Calculated properties

A film with its surfaces parallel to the (110) planes of GaNi3Mn (thickness: approx. 8 Å, indexing: ordered cell, substitution: Au for outermost Ni) was studied in HISS, where its calculated band gap equals 0.00 eV.

Within HISS+SOC, monoclinic Ni2Pt8RuIrSi8 (space group #6) is found to have a calculated band gap of 0.00 eV.

Within r2SCAN, the hexagonal AlCo3Zr2 (10-10) surface (space group #194) (4.4 Å thick) is found to have a calculated band gap of 0.00 eV.

When Al0.2Ga0.8Sb (alloy, F-43m) is measured, the band gap is 0.94 eV (300 K, cast ingot, p-type 8.6e17 to 2.8e18 cm-3, optical). the tetragonal AlGa4Sb5 (100) surface (space group #82) (4.8 Å thick) was studied in HISS, where its calculated band gap equals 0.42 eV.

Within N12-SX, the trigonal CuYSe2 (11-20) surface (space group #156) (6.1 Å thick) is found to have a calculated band gap of 1.97 eV.

the tetragonal Au3Hf2 (110) surface (space group #139) (9.8 Å thick) was studied in HISS, where its calculated band gap equals 0.00 eV.

cubic RhMnZrGe (space group #216) was studied in LC-ωPBE, where its calculated band gap equals 4.92 eV.

monoclinic ZnMnCr2F8 (space group #12) was studied in HISS (remark: not the ground state), where its calculated band gap equals 4.31 eV.

Within PBEsol+DMFT, Heusler MnCo2Sb (space group Fm-3m) is found to have a calculated band gap of 0.00 eV.

The (110) surface of TiAu2Zn2 (space group Cmcm) (8.2 Å film) was studied in PBEsol, where its calculated band gap equals 0.00 eV.

A film with its surfaces parallel to the (11-20) planes of TlK (≈11 Å thick, Tl → Hg substitution at the outermost Tl sites) was studied in HSE06, where its calculated band gap equals 0.00 eV.

Within HSE06, the (010) surface of Mg2Nb2O7 (space group C2/m) (13.1 Å film) is found to have a calculated band gap of 5.25 eV.